TiFe4Zn (F-43m) (-0.8% biaxial strain in the (110) plane) was studied in PET-OMat-S (machine-learned potential), where its energy relative to the unstrained cell equals 1.594 meV/atom and its mean in-plane stress, positive in tension equals -2.574 GPa.
Within HSE, Sc₃SiCP₂N (Pm, no. 6) is found to have a density of states within about 0.2 eV of the Fermi level of 0.024 states/eV per atom.
VCsN₂ (Fd3̄m, no. 227) (+1% uniaxial strain along [110], other dimensions held) was studied in LDA, where its calculated band gap equals 0.5 eV.
Ga2ScAlO6 (C2/m) was studied in GGA-PBEsol, where its hole mass (harmonic mean over directions) equals 1.082 m_e.
Within rev-vdW-DF2, nitrogen (Cmcm, no. 63) (at 1.5 GPa) is found to have a mean electron mass of 1.74 m_e.
ordered Mg₀.₂₅Zn₀.₇₅Te (P4̄3m, no. 215) was studied in GGA-PBEsol, where its mean electron mass equals 0.10 m_e.
Within mBEEF, Sn₄ZnAlIn₄Mg₂ (I222, no. 23) (remark: doubtful) is found to have a density of states within about 0.4 eV of the Fermi level of 0.357 states/eV per atom.
Within EAM (force field), NiPt₆Fe₅ (Cmmm, no. 65) is found to have a bulk modulus of 212 GPa.